Computed values

- chlorine-passivated germanium (110) surface, reaction GeCl2(g) + Cl* → GeCl3* (insertion in a surface bond) at a surface Ge atom, surface cell area 1.36 nm²: transition-state theory on rev-vdW-DF2//r2SCAN+rVV10 (remark: not checked against measurements; includes the strain of a crowded layer) log10 of the number of barrier crossings per second per free site from the gas at 1 Torr, 300 °C -5.7, log10 of the number of barrier crossings per second per free site from the gas at 1 Torr, 400 °C -4.7, log10 of the number of barrier crossings per second per free site from the gas at 1 Torr, 500 °C -4.0, lg(k/s⁻¹), adsorbed state → TS, at 300 °C 1.5, lg(k/s⁻¹), adsorbed state → TS, at 400 °C 2.9, lg(k/s⁻¹), adsorbed state → TS, at 500 °C 4.0
- α-cristobalite SiO2(101) with a single-silanol surface concentration of 4.9 × 10¹⁴ cm⁻², reaction O-ZrI3* + H2O → O-ZrI2(OH)* + HI (co-reactant's ligand exchange; following O-H* + ZrI4 → O-ZrI3* + HI; the grafted Zr is bonded to one O and one OH of the surface), 1.63 nm² surface cell: transition-state theory on rev-vdW-DF2//r2SCAN+rVV10 (remark: r2SCAN+rVV10 missed its lab check on barriers) log10 of the number of barrier crossings per second per free site from the gas at 1 Torr and 200 °C 2.9, log10 of the number of barrier crossings per second per free site from the gas at 1 Torr and 300 °C 2.7, log10 of the number of barrier crossings per second per free site from the gas at 1 Torr and 400 °C 2.6, log10(kf/s⁻¹) at 100 °C starting from the adsorbed pre-reaction complex 1.5, log10(kf/s⁻¹) at 200 °C starting from the adsorbed pre-reaction complex 3.8, log10(kf/s⁻¹) at 300 °C starting from the adsorbed pre-reaction complex 5.3
- bare monoclinic WO3(001), etch step F2(g) → F (on 1 O) + F (on 1 W) (F2 breaking its F-F bond), 1.08 nm² cell: transition-state theory on rev-vdW-DF2//r2SCAN+rVV10 (remark: not checked against measurements; a lower path may exist) common logarithm of the reaction frequency per free site in s⁻¹ at 250 °C, gas supplied at 1 Torr 3.7, common logarithm of the reaction frequency per free site in s⁻¹ at 600 °C, gas supplied at 1 Torr 3.1
- clean GaP(001)-2×4 with mixed dimers, reaction H2O(g) → OH* + H* (dissociative adsorption; OH goes to the Ga atom and H to the P atom) at the two atoms of one dimer (bare Ga and bare P), 2.36 nm² cell: transition-state theory on RPBE//r2SCAN+rVV10 (remark: r2SCAN+rVV10 missed its lab check on barriers) log10 of the number of barrier crossings per second per free site from the gas at 1 Torr and 400 °C -1.1, log10 of the number of barrier crossings per second per free site from the gas at 1 Torr and 550 °C -0.4, log10 of the number of barrier crossings per second per free site from the gas at 1 Torr and 700 °C 0.2
- hydroxylated (0001) surface of α-Al2O3 with a bridging OH density of 15.3 nm⁻², reaction (O)2Al(OiPr)* + H2O → (O)2Al(OH)* + iPrOH (co-reactant's ligand exchange; following O-H* + AlMe2(OiPr) → O-AlMe(OiPr)* + CH4 and then O-H* + O-AlMe(OiPr)* → (O)2Al(OiPr)* + CH4; the grafted Al is bonded to two O and one OH of the surface), surface cell area 1.37 nm²: transition-state theory on r2SCAN+rVV10 (remark: this method missed its lab check on barriers; the products lie above the transition state) log10 of the number of barrier crossings per second per free site from the gas at 1 Torr, 100 °C 1.6, log10 of the number of barrier crossings per second per free site from the gas at 1 Torr, 200 °C 1.6, log10 of the number of barrier crossings per second per free site from the gas at 1 Torr, 300 °C 1.7, log10 of the number of barrier crossings per second per free site from the gas at 1 Torr, 400 °C 1.7, lg(k/s⁻¹), adsorbed state → TS, at 100 °C 2.9, lg(k/s⁻¹), adsorbed state → TS, at 200 °C 4.9
- surface-fluorinated monoclinic HfO2(-111) (F coverage: 18.3 atoms/nm²), ligand transfer F* + SiBr4 → Br* + SiFBr3, which hands Br to a top Hf atom (originally bonded to 5 F and 3 O), surface unit cell of 1.31 nm²: transition-state theory on HSE06-D3(BJ)//r2SCAN+rVV10 (remark: r2SCAN+rVV10 missed its lab check on barriers; a higher saddle may lie on the way; a lower path may exist; the products lie above the transition state; the starting site has a lower form; the surface is metastable, as it has a lower form) common logarithm of the reaction frequency per free site in s⁻¹ at 150 °C, gas supplied at 1 Torr -6.1, common logarithm of the reaction frequency per free site in s⁻¹ at 250 °C, gas supplied at 1 Torr -4.9, common logarithm of the reaction frequency per free site in s⁻¹ at 350 °C, gas supplied at 1 Torr -4.0, log10 of the rate coefficient in s⁻¹ for crossing the activation barrier from the adsorbed state, 150 °C -1.9, log10 of the rate coefficient in s⁻¹ for crossing the activation barrier from the adsorbed state, 250 °C 0.8, log10 of the rate coefficient in s⁻¹ for crossing the activation barrier from the adsorbed state, 350 °C 2.6
- H-terminated Ge(001)-(2×1) except at the reaction site, reaction GeCl4(g) → GeCl3* + Cl* (dissociative adsorption; GeCl3 goes to the Sn atom and Cl to the Ge atom) at neighbouring atoms of two dimers in one row (bare Ge and bare Sn), surface cell area 2.56 nm²: transition-state theory on HSE06-D3(BJ)//r2SCAN+rVV10 with a ωB97M-V cluster correction (remark: r2SCAN+rVV10 missed its lab check on barriers; a lower path may exist) log10 of the number of barrier crossings per second per free site from the gas at 1 Torr, 300 °C 2.1, log10 of the number of barrier crossings per second per free site from the gas at 1 Torr, 400 °C 2.1, log10 of the number of barrier crossings per second per free site from the gas at 1 Torr, 500 °C 2.1, lg(k/s⁻¹), adsorbed state → TS, at 300 °C 8.2, lg(k/s⁻¹), adsorbed state → TS, at 400 °C 8.8, lg(k/s⁻¹), adsorbed state → TS, at 500 °C 9.3
- diamond(100)-(2×1), with one H on each dimer atom, etch step (*C)2(*CH)CH + H2O(g) → (*C)(*CH)CH(OH) + *CH (H2O breaking the C-C back bond), 1.01 nm² cell: transition-state theory on r2SCAN+rVV10 (remark: this method missed its lab check on barriers) decadic logarithm of the barrier-crossing frequency per vacant site in s⁻¹ from the gas at 1 Torr and 25 °C -81.1, decadic logarithm of the barrier-crossing frequency per vacant site in s⁻¹ from the gas at 1 Torr and 250 °C -44.9, decadic logarithm of the barrier-crossing frequency per vacant site in s⁻¹ from the gas at 1 Torr and 600 °C -25.6, log₁₀[k(25 °C)/s⁻¹] for reaction from the adsorbed complex -75.4
- Si(100)-(2×1), with one H on each dimer atom, etch step (*Si)2(*SiH)Si• + CH2F2(g) → (*Si)2(*SiH)SiF + CH2F(g) (the dangling bond taking F from CH2F2), 1.18 nm² cell: transition-state theory on RPBE//r2SCAN+rVV10 (remark: r2SCAN+rVV10 missed its lab check on barriers; semilocal DFT tends to lower or remove radicals' barriers) decadic logarithm of the barrier-crossing frequency per vacant site in s⁻¹ from the gas at 1 Torr and 25 °C -14.5, decadic logarithm of the barrier-crossing frequency per vacant site in s⁻¹ from the gas at 1 Torr and 250 °C -7.0, decadic logarithm of the barrier-crossing frequency per vacant site in s⁻¹ from the gas at 1 Torr and 600 °C -2.8
- (110) facet of CuCl, ligand transfer Cl* + HBr → Br* + HCl, which hands Br to a top Cu atom (originally bonded to 3 Cl), surface unit cell of 1.60 nm²: transition-state theory on r2SCAN+rVV10 (remark: this method missed its lab check on barriers; a lower path may exist; the whole slab distorted, so it may not be the real surface) common logarithm of the reaction frequency per free site in s⁻¹ at 150 °C, gas supplied at 1 Torr 2.1, common logarithm of the reaction frequency per free site in s⁻¹ at 250 °C, gas supplied at 1 Torr 2.1, common logarithm of the reaction frequency per free site in s⁻¹ at 350 °C, gas supplied at 1 Torr 2.1, log10 of the rate coefficient in s⁻¹ for crossing the activation barrier from the adsorbed state, 150 °C 7.8, log10 of the rate coefficient in s⁻¹ for crossing the activation barrier from the adsorbed state, 250 °C 8.6, log10 of the rate coefficient in s⁻¹ for crossing the activation barrier from the adsorbed state, 350 °C 9.1
- hydroxylated (010) surface of β-Ga2O3 with terminal and bridging OH densities of 5.8 and 5.8 nm⁻², respectively, reaction OH* + MeOH → OMe* + H2O (surface group's replacement), surface cell area 1.37 nm²: transition-state theory on HSE06-D3(BJ)//r2SCAN+rVV10 (remark: not checked against measurements; the barrier may be largely the molecule's release from another site; the products lie above the transition state) log10 of the number of barrier crossings per second per free site from the gas at 1 Torr, 100 °C 4.1, log10 of the number of barrier crossings per second per free site from the gas at 1 Torr, 200 °C 3.4, log10 of the number of barrier crossings per second per free site from the gas at 1 Torr, 300 °C 3.0, log10 of the number of barrier crossings per second per free site from the gas at 1 Torr, 400 °C 2.7, lg(k/s⁻¹), adsorbed state → TS, at 100 °C 5.0, lg(k/s⁻¹), adsorbed state → TS, at 200 °C 6.7
- Si0.5Ge0.5(100)-(2×1):H (one H per dimer atom), etch step (*Si)GeF3 + HF(g) → *SiH + GeF4(g) (HF breaking the last Ge-Si back bond; once the site has reacted with 2 HF), Ge center with bond distances of 1.73, 1.75 and 1.75 Å to F and 2.39 Å to Si before reaction, 2.39 Å bond cleaved, 1.22 nm² simulation cell: transition-state theory on HSE06-D3(BJ)//r2SCAN+rVV10 with a ωB97M-V cluster correction (remark: r2SCAN+rVV10 missed its lab check on barriers; one random arrangement of the alloy) decadic logarithm of the barrier-crossing frequency per vacant site in s⁻¹ from the gas at 1 Torr and 25 °C -29.6, decadic logarithm of the barrier-crossing frequency per vacant site in s⁻¹ from the gas at 1 Torr and 250 °C -15.7, decadic logarithm of the barrier-crossing frequency per vacant site in s⁻¹ from the gas at 1 Torr and 600 °C -8.2, log₁₀[k(25 °C)/s⁻¹] for reaction from the adsorbed complex -25.4, log₁₀[k(250 °C)/s⁻¹] for reaction from the adsorbed complex -9.2, log₁₀[k(600 °C)/s⁻¹] for reaction from the adsorbed complex -0.6
- amorphous Si3N4 with 4.3 NH2 and 4.3 NH per nm², reaction NH2* + H2O2 → OOH* + NH3 (surface group's replacement), 1.16 nm² cell: transition-state theory on RPBE//r2SCAN+rVV10 (remark: not checked against measurements; its edge-sharing tetrahedra may be unusually reactive; one patch of a glass that a learned potential made) log10 of the number of barrier crossings per second per free site from the gas at 1 Torr and 200 °C -10.6, log10 of the number of barrier crossings per second per free site from the gas at 1 Torr and 300 °C -8.8, log10 of the number of barrier crossings per second per free site from the gas at 1 Torr and 400 °C -7.4, log10(kf/s⁻¹) at 100 °C starting from the adsorbed pre-reaction complex -4.9, log10(kf/s⁻¹) at 200 °C starting from the adsorbed pre-reaction complex -1.3, log10(kf/s⁻¹) at 300 °C starting from the adsorbed pre-reaction complex 0.9
- clean InSb (110) facet, reaction Zn(CH3)2(g) → ZnCH3* + CH3* (dissociative adsorption; ZnCH3 goes to the Sb atom and CH3 to the In atom) at two bonded surface atoms (bare In and bare Sb), surface cell area 1.80 nm²: transition-state theory on rev-vdW-DF2//r2SCAN+rVV10 (remark: r2SCAN+rVV10 missed its lab check on barriers; a lower path may exist) log10 of the number of barrier crossings per second per free site from the gas at 1 Torr, 300 °C 0.3, log10 of the number of barrier crossings per second per free site from the gas at 1 Torr, 400 °C 0.6, log10 of the number of barrier crossings per second per free site from the gas at 1 Torr, 500 °C 0.8, lg(k/s⁻¹), adsorbed state → TS, at 300 °C 7.2, lg(k/s⁻¹), adsorbed state → TS, at 400 °C 8.0, lg(k/s⁻¹), adsorbed state → TS, at 500 °C 8.6
- bare bixbyite In2O3(111), etch step *InF2 + HF(g) → *InF2-F + H (on 1 O), where F is shared with In and In (HF splitting its H-F bond; once the site has reacted with 2 HF), 1.78 nm² cell: transition-state theory on rev-vdW-DF2//r2SCAN+rVV10 (remark: not checked against measurements; a lower path may exist) decadic logarithm of the barrier-crossing frequency per vacant site in s⁻¹ from the gas at 1 Torr and 600 °C -0.4, log₁₀[k(25 °C)/s⁻¹] for reaction from the adsorbed complex -13.5, log₁₀[k(250 °C)/s⁻¹] for reaction from the adsorbed complex -2.4, log₁₀[k(600 °C)/s⁻¹] for reaction from the adsorbed complex 3.5
- fluorinated wurtzite ZnO(10-10), with 11.9 F per nm², ligand transfer F* + SiH2Cl2 → Cl* + SiH2FCl, which hands Cl to a top Zn atom (originally bonded to 4 F and 1 O), 1.34 nm² cell: transition-state theory on HSE06-D3(BJ)//r2SCAN+rVV10 (remark: r2SCAN+rVV10 missed its lab check on barriers; the surface is metastable, as it has a lower form) common logarithm of the reaction frequency per free site in s⁻¹ at 150 °C, gas supplied at 1 Torr 0.6, common logarithm of the reaction frequency per free site in s⁻¹ at 250 °C, gas supplied at 1 Torr 0.6, common logarithm of the reaction frequency per free site in s⁻¹ at 350 °C, gas supplied at 1 Torr 0.7, log10 of the rate coefficient in s⁻¹ for crossing the activation barrier from the adsorbed state, 150 °C 5.7, log10 of the rate coefficient in s⁻¹ for crossing the activation barrier from the adsorbed state, 250 °C 6.8, log10 of the rate coefficient in s⁻¹ for crossing the activation barrier from the adsorbed state, 350 °C 7.6
- H-saturated 3C-SiC(001) (2×1) surface, reaction SiH4(g) + H* → SiH3* + H2(g) (exchange with a surface group; the molecule's Si atom gives one of its own H atoms to the leaving group, and takes the surface's) at a surface Si atom, surface cell area 1.52 nm²: transition-state theory on r2SCAN+rVV10 (remark: not checked against measurements) log10 of the number of barrier crossings per second per free site from the gas at 1 Torr, 1100 °C -2.2, log10 of the number of barrier crossings per second per free site from the gas at 1 Torr, 1350 °C -0.8, log10 of the number of barrier crossings per second per free site from the gas at 1 Torr, 1600 °C 0.2
- pristine monoclinic ZrO2(-111), etch step NF3(g) → 2 F (each on 1 Zr) + F (on 2 Zr) + N (on 1 O), which forms NO, with the surface's Zr-O and Zr-O parted, where the NO is held as a cation (NF3 breaking its N-F bond), surface unit cell of 1.33 nm²: transition-state theory on rev-vdW-DF2//r2SCAN+rVV10 (remark: not checked against measurements) common logarithm of the reaction frequency per free site in s⁻¹ at 25 °C, gas supplied at 1 Torr 3.5, common logarithm of the reaction frequency per free site in s⁻¹ at 250 °C, gas supplied at 1 Torr 2.7, common logarithm of the reaction frequency per free site in s⁻¹ at 600 °C, gas supplied at 1 Torr 2.5, log10 of the rate coefficient in s⁻¹ for crossing the activation barrier from the adsorbed state, 25 °C 9.9, log10 of the rate coefficient in s⁻¹ for crossing the activation barrier from the adsorbed state, 250 °C 10.9, log10 of the rate coefficient in s⁻¹ for crossing the activation barrier from the adsorbed state, 600 °C 11.5
- bare (100) facet of NiO, etch step SF6(g) → 2 F (each on 1 Ni) + SF4 (on 1 Ni), where the SF4 is held only through its F, with no bond from its S to the surface (SF6 breaking its S-F bond), surface unit cell of 1.38 nm²: transition-state theory on HSE06-D3(BJ)//r2SCAN+rVV10 (remark: not checked against measurements; a barrierless path may exist; a spin crossing wasn't calculated; a structure isn't fully relaxed; its electronic state is in doubt; no Hubbard U) common logarithm of the reaction frequency per free site in s⁻¹ at 25 °C, gas supplied at 1 Torr -16.9, common logarithm of the reaction frequency per free site in s⁻¹ at 250 °C, gas supplied at 1 Torr -7.9, common logarithm of the reaction frequency per free site in s⁻¹ at 600 °C, gas supplied at 1 Torr -2.8, log10 of the rate coefficient in s⁻¹ for crossing the activation barrier from the adsorbed state, 25 °C -10.6, log10 of the rate coefficient in s⁻¹ for crossing the activation barrier from the adsorbed state, 250 °C 0.0, log10 of the rate coefficient in s⁻¹ for crossing the activation barrier from the adsorbed state, 600 °C 5.7
- otherwise clean GaAs(001)-β2(2×4) surface, reaction PH3(g) + Cl* → PH2* + HCl(g) (exchange with a surface group; the molecule's H atom bonds to the surface group's Cl atom, and the rest of the molecule stays on the surface) at a surface Ga atom at the trench's edge, H bonded to a neighbouring As, A = 2.55 nm² per cell: transition-state theory on RPBE//r2SCAN+rVV10 (remark: not checked against measurements; a higher saddle may lie on the way; the barrier may be largely the molecule's release from another site) log10 of the number of barrier crossings per second per free site from the gas at 1 Torr, 400 °C -10.3, log10 of the number of barrier crossings per second per free site from the gas at 1 Torr, 550 °C -7.9, log10 of the number of barrier crossings per second per free site from the gas at 1 Torr, 700 °C -6.3
- hydroxylated rutile SnO2(110) with terminal OH at 4.7 nm⁻² and bridging OH at 4.7 nm⁻², reaction O-SnCl3* + H2O → O-SnCl2(OH)* + HCl (co-reactant's ligand exchange; following O-H* + SnCl4 → O-SnCl3* + HCl; the grafted Sn is bonded to one O and one OH of the surface), surface cell area 1.29 nm²: transition-state theory on RPBE//r2SCAN+rVV10 (remark: r2SCAN+rVV10 missed its lab check on barriers; sensitive to the slab's thickness) log10 of the number of barrier crossings per second per free site from the gas at 1 Torr, 100 °C -7.9, log10 of the number of barrier crossings per second per free site from the gas at 1 Torr, 200 °C -5.9, log10 of the number of barrier crossings per second per free site from the gas at 1 Torr, 300 °C -4.6, log10 of the number of barrier crossings per second per free site from the gas at 1 Torr, 400 °C -3.6
- clean InAs (111)B substrate with the (2×2) surface structure, reaction SiH4(g) → SiH3* + H* (dissociative adsorption) at two atoms of one trimer (bare As and bare As), surface cell area 1.92 nm²: transition-state theory on rev-vdW-DF2//r2SCAN+rVV10 (remark: r2SCAN+rVV10 missed its lab check on barriers) log10 of the number of barrier crossings per second per free site from the gas at 1 Torr, 400 °C -8.8, log10 of the number of barrier crossings per second per free site from the gas at 1 Torr, 550 °C -6.6, log10 of the number of barrier crossings per second per free site from the gas at 1 Torr, 700 °C -5.0, lg(k/s⁻¹), adsorbed state → TS, at 400 °C -1.7, lg(k/s⁻¹), adsorbed state → TS, at 550 °C 0.8
- H/InN(0001), with the reaction site excluded from the H coverage, reaction N2H4(g) + CH3* → N2H3* + CH4(g) (exchange with a surface group; the molecule's H atom bonds to the surface group's C atom, and the rest of the molecule stays on the surface) at a surface In atom, 0.75 ML H coverage, H on an adjacent In, 1.30 nm² surface cell: transition-state theory on r2SCAN+rVV10 (remark: not checked against measurements) log10 of the number of barrier crossings per second per free site from the gas at 1 Torr, 550 °C 3.3, log10 of the number of barrier crossings per second per free site from the gas at 1 Torr, 700 °C 3.0, lg(k/s⁻¹), adsorbed state → TS, at 400 °C 3.5, lg(k/s⁻¹), adsorbed state → TS, at 550 °C 5.1, lg(k/s⁻¹), adsorbed state → TS, at 700 °C 6.3
- alpha-AlF3 (01-12) slab with one surplus AlF3 formula unit on the surface, ligand transfer F* + B(CH3)3 → CH3* + BF(CH3)2, which hands CH3 to the added Al atom (originally bonded to 5 F), surface unit cell of 1.92 nm²: transition-state theory on HSE06-D3(BJ)//r2SCAN+rVV10 (remark: r2SCAN+rVV10 missed its lab check on barriers; a higher saddle may lie on the way; the saddle covers only a later part of the step) common logarithm of the reaction frequency per free site in s⁻¹ at 150 °C, gas supplied at 1 Torr -7.7, common logarithm of the reaction frequency per free site in s⁻¹ at 250 °C, gas supplied at 1 Torr -6.0, common logarithm of the reaction frequency per free site in s⁻¹ at 350 °C, gas supplied at 1 Torr -4.9, log10 of the rate coefficient in s⁻¹ for crossing the activation barrier from the adsorbed state, 150 °C -1.8, log10 of the rate coefficient in s⁻¹ for crossing the activation barrier from the adsorbed state, 250 °C 1.1, log10 of the rate coefficient in s⁻¹ for crossing the activation barrier from the adsorbed state, 350 °C 3.0